Simulation summary

According to a hydrogen-like model (on r²SCAN's band mass), fluorine on the oxygen site in MgGa2GeO6 [R3] (remark: a hydrogen-like estimate) has a HSE06 dopant donor ionization energy E_C − E_D of 0.03 eV and a deepest defect energy level above the VBM or below the CBM, whichever is closer (DFT-HSE06) of 0.03 eV.

According to a hydrogen-like model (on r²SCAN+rVV10's band mass), fluorine on the oxygen site in orthorhombic PbHfO3 [Pbam] (remark: a hydrogen-like estimate) has a HSE06 dopant donor ionization energy E_C − E_D of 0.00 eV and a deepest defect energy level above the VBM or below the CBM, whichever is closer (DFT-HSE06) of 0.00 eV.

At the the study of a defect in HSE06 (on r²SCAN's structures) level, fluorine on the oxygen site in Na3BO3 [P2_1/c] shows a HSE06 dopant donor ionization energy E_C − E_D of 0.73 eV, a defect acceptor charge transition level (CTL) relative to E_V from the HSE06 hybrid functional of 4.15 eV and a deepest defect energy level above the VBM or below the CBM, whichever is closer (DFT-HSE06) of 0.73 eV.

According to the study of a defect in HSE06 (with r²SCAN's lattice and size correction), F on O's site in NaLi2BO3 [P21/m] has a HSE06 dopant donor ionization energy E_C − E_D of 1.92 eV, a defect acceptor charge transition level (CTL) relative to E_V from the HSE06 hybrid functional of 4.67 eV and a deepest defect energy level above the VBM or below the CBM, whichever is closer (DFT-HSE06) of 1.92 eV.

At the the study of a defect in HSE06 (on r²SCAN's structures) level, molybdenum on the vanadium site in ScV7O19 [P6_3mc] shows a HSE06 dopant donor ionization energy E_C − E_D of 0.97 eV and a deepest defect energy level above the VBM or below the CBM, whichever is closer (DFT-HSE06) of 0.97 eV.

According to the study of a defect in HSE06 (with r²SCAN+rVV10's lattice and size correction), iodine on the tellurium site in MgMoTeO6 [P2_12_12] has a HSE06 dopant donor ionization energy E_C − E_D of 1.40 eV, a defect acceptor charge transition level (CTL) relative to E_V from the HSE06 hybrid functional of 2.90 eV and a deepest defect energy level above the VBM or below the CBM, whichever is closer (DFT-HSE06) of 1.40 eV.

According to the study of a defect in HSE06 (with r²SCAN+rVV10's lattice and size correction), technetium on the molybdenum site in K2MoO4 [C2/m] has a HSE06 dopant donor ionization energy E_C − E_D of 2.96 eV, a defect acceptor charge transition level (CTL) relative to E_V from the HSE06 hybrid functional of 5.46 eV and a deepest defect energy level above the VBM or below the CBM, whichever is closer (DFT-HSE06) of 2.96 eV.

According to the study of a defect in HSE06 (on r²SCAN's structures), fluorine on the oxygen site in CsNa2BO3 [Pmmn] has a HSE06 dopant donor ionization energy E_C − E_D of 0.87 eV, a defect acceptor charge transition level (CTL) relative to E_V from the HSE06 hybrid functional of 4.57 eV and a deepest defect energy level above the VBM or below the CBM, whichever is closer (DFT-HSE06) of 0.87 eV.

According to the study of a defect in HSE06 (with r²SCAN's lattice and size correction), zirconium on the holmium site in fergusonite HoTaO4 [C2/c] (remark: 4f levels left out) has a HSE06 dopant donor ionization energy E_C − E_D of 0.75 eV, a defect acceptor charge transition level (CTL) relative to E_V from the HSE06 hybrid functional of 5.39 eV and a deepest defect energy level above the VBM or below the CBM, whichever is closer (DFT-HSE06) of 0.75 eV.

At the the study of a defect in HSE06 (on r²SCAN+rVV10's structures) level, fluorine on the oxygen site in InVO4 [Cmcm] shows a HSE06 dopant donor ionization energy E_C − E_D of 1.90 eV, a defect acceptor charge transition level (CTL) relative to E_V from the HSE06 hybrid functional of 4.62 eV and a deepest defect energy level above the VBM or below the CBM, whichever is closer (DFT-HSE06) of 1.90 eV.

At the the study of a defect in HSE06 (on r²SCAN's structures) level, fluorine on the oxygen site in Li3AlO3 [C222_1] shows a HSE06 dopant donor ionization energy E_C − E_D of 0.78 eV.

According to the study of a defect in HSE06 (with r²SCAN+rVV10's lattice and size correction), chlorine on the sulfur site in Cs2MgP2S6 [P2_1/c] has a HSE06 dopant donor ionization energy E_C − E_D of 2.45 eV, a defect acceptor charge transition level (CTL) relative to E_V from the HSE06 hybrid functional of 1.79 eV and a deepest defect energy level above the VBM or below the CBM, whichever is closer (DFT-HSE06) of 1.79 eV.

According to a hydrogen-like model (on r²SCAN+rVV10's band mass), fluorine on the oxygen site in SrCaO2 [R-3m] (remark: a hydrogen-like estimate) has a HSE06 dopant donor ionization energy E_C − E_D of 0.03 eV and a deepest defect energy level above the VBM or below the CBM, whichever is closer (DFT-HSE06) of 0.03 eV.

At the the study of a defect in HSE06 (on r²SCAN's structures) level, fluorine on the oxygen site in Zn3(BO3)2 [R3c] shows a HSE06 dopant donor ionization energy E_C − E_D of 0.18 eV, a defect acceptor charge transition level (CTL) relative to E_V from the HSE06 hybrid functional of 4.43 eV and a deepest defect energy level above the VBM or below the CBM, whichever is closer (DFT-HSE06) of 0.18 eV.

At the the study of a defect in HSE06 (with r²SCAN+rVV10's lattice and size correction) level, gallium on the zinc site in ZnBeSi2N4 [Pc] shows a HSE06 dopant donor ionization energy E_C − E_D of 0.95 eV, a defect acceptor charge transition level (CTL) relative to E_V from the HSE06 hybrid functional of 5.12 eV and a deepest defect energy level above the VBM or below the CBM, whichever is closer (DFT-HSE06) of 0.95 eV.

At the the study of a defect in HSE06 (on r²SCAN's structures) level, fluorine on the oxygen site in MgAl2GeO6 [R3] shows a HSE06 dopant donor ionization energy E_C − E_D of 0.91 eV, a defect acceptor charge transition level (CTL) relative to E_V from the HSE06 hybrid functional of 5.19 eV and a deepest defect energy level above the VBM or below the CBM, whichever is closer (DFT-HSE06) of 0.91 eV.

At the the study of a defect in HSE06 (with r²SCAN+rVV10's lattice and size correction) level, F on O's site in TlAlW2O8 [P-3m1] shows a HSE06 dopant donor ionization energy E_C − E_D of 2.28 eV, a defect acceptor charge transition level (CTL) relative to E_V from the HSE06 hybrid functional of 4.49 eV and a deepest defect energy level above the VBM or below the CBM, whichever is closer (DFT-HSE06) of 2.28 eV.

According to the study of a defect in HSE06 (with r²SCAN's lattice and size correction), Sc on Mg's site in forsterite (Mg2SiO4) [Pnma] has a HSE06 dopant donor ionization energy E_C − E_D of 0.70 eV, a defect acceptor charge transition level (CTL) relative to E_V from the HSE06 hybrid functional of 6.67 eV and a deepest defect energy level above the VBM or below the CBM, whichever is closer (DFT-HSE06) of 0.70 eV.

At the a hydrogen-like model (on r²SCAN's band mass) level, niobium on the titanium site in Ti3GeO8 [P-4m2] (remark: a hydrogen-like estimate) shows a HSE06 dopant donor ionization energy E_C − E_D of 0.01 eV and a deepest defect energy level above the VBM or below the CBM, whichever is closer (DFT-HSE06) of 0.01 eV.

According to a hydrogen-like model (on r²SCAN's band mass), fluorine on the oxygen site in TaVO5 [Pnma] (remark: a hydrogen-like estimate) has a HSE06 dopant donor ionization energy E_C − E_D of 0.03 eV and a deepest defect energy level above the VBM or below the CBM, whichever is closer (DFT-HSE06) of 0.03 eV.

At the a hydrogen-like model (on r²SCAN's band mass) level, F on O's site in Zn2Ge3O8 [P4332] (remark: a hydrogen-like estimate) shows a HSE06 dopant donor ionization energy E_C − E_D of 0.04 eV and a deepest defect energy level above the VBM or below the CBM, whichever is closer (DFT-HSE06) of 0.04 eV.

At the the study of a defect in HSE06 (on r²SCAN's structures) level, fluorine on the oxygen site in LuAc2AlO6 [R-3] shows a HSE06 dopant donor ionization energy E_C − E_D of 0.45 eV and a deepest defect energy level above the VBM or below the CBM, whichever is closer (DFT-HSE06) of 0.45 eV.

According to the study of a defect in HSE06 (with r²SCAN+rVV10's lattice and size correction), iodine on the tellurium site in MoTeF12 [P2_1/m] has a HSE06 dopant donor ionization energy E_C − E_D of 2.74 eV, a defect acceptor charge transition level (CTL) relative to E_V from the HSE06 hybrid functional of 5.70 eV and a deepest defect energy level above the VBM or below the CBM, whichever is closer (DFT-HSE06) of 2.74 eV.

According to the study of a defect in HSE06 (on r²SCAN's structures), fluorine on the oxygen site in LaW2AsO9 [C2/c] has a HSE06 dopant donor ionization energy E_C − E_D of 1.64 eV, a defect acceptor charge transition level (CTL) relative to E_V from the HSE06 hybrid functional of 3.44 eV and a deepest defect energy level above the VBM or below the CBM, whichever is closer (DFT-HSE06) of 1.64 eV.